Simulation summary

InAlPSb (R3m) (+1% biaxial strain in the (0001) plane) was studied in DFT (r2SCAN), where its a equals 4.319 Å, its unit cell dimension c equals 20.72 Å, its density equals 4.383 g cm⁻³, its mean nearest-neighbor separation equals 2.499 Å, its shortest P–neighbor distance in the first coordination shell equals 2.360 Å and its longest P–X distance (X = first-shell neighbor) equals 2.619 Å.